DFT results

When nitrogen interstitial in the subsurface region of Ru(10-10) (1.4 nitrogen atoms per nm², in the most stable of the sites lying 2.15 to 4.3 Å under the surface) is calculated with r2SCAN+rVV10 on rescaled rev-vdW-DF2 geometries (remark: the same calculation in rev-vdW-DF2 missed its lab check on pure metals), the formation energy of absorbed N from gas-phase NH3 with 3/2 H2(g) as by-product (negative means exothermic) is 2.85 eV and the ΔE vs. N(ads) is 2.65 eV.
When carbon interstitial in the subsurface region of Ir(111) (1.7 carbon atoms per nm², in the most stable of the sites lying 2.15 to 4.3 Å under the surface) is calculated with r2SCAN+rVV10 on rescaled rev-vdW-DF2 geometries (remark: the same calculation in rev-vdW-DF2 missed its lab check on pure metals), the absorption energy E_abs (C from gaseous CH4 minus 2 H2, negative values exothermic) is 3.85 eV and the ΔE vs. C(ads) is 2.25 eV.
When subsurface B_i in RuAl(100) (Al termination) (1.4 boron atoms per nm², in the most stable of the sites lying 2.15 to 4.3 Å under the surface) is calculated with RPBE on rescaled rev-vdW-DF2 geometries (remark: the same calculation in rev-vdW-DF2 missed its lab check on pure metals), the formation energy of absorbed B from gas-phase BH3 with 3/2 H2(g) as by-product (negative means exothermic) is 0.07 eV and the ΔE vs. B(ads) is -0.74 eV.
When subsurface F_i in CoSi2(111) (Si termination) (areal fluorine concentration 2.0 nm⁻², lowest-energy configuration with the atom in the first 2.58 Å below the surface) is calculated with r2SCAN+rVV10 on rescaled rev-vdW-DF2 geometries (remark: the same calculation in rev-vdW-DF2 missed its lab check on pure metals; the thin clean slab is slightly more stable with its upper planes slid), the reaction energy for HF(g) → F(absorbed) + ½ H2(g) (negative if exothermic) is 2.50 eV and the ΔE vs. F(ads) is 3.76 eV.
When B absorbed interstitially just beneath the NiSi(111) surface with Ni/Si termination (axes b < a < c, 1.3 B atoms/nm², most stable site 2.15 to 4.3 Å deep) is calculated with BEEF-vdW on rescaled rev-vdW-DF2 geometries (remark: the same calculation in rev-vdW-DF2 missed its lab check on pure metals), the formation energy of absorbed B from gas-phase BH3 with 3/2 H2(g) as by-product (negative means exothermic) is 0.66 eV and the ΔE vs. B(ads) is 1.53 eV.
When oxygen interstitial in the subsurface region of Al(111) (2.0 oxygen atoms per nm², in the most stable of the sites lying 2.15 to 4.3 Å under the surface) is calculated with RPBE on rescaled rev-vdW-DF2 geometries (remark: the same calculation in rev-vdW-DF2 missed its lab check on pure metals), the O incorporation energy referenced to gaseous H2O minus H2 (negative means exothermic) is -0.68 eV and the ΔE vs. O(ads) is 0.90 eV.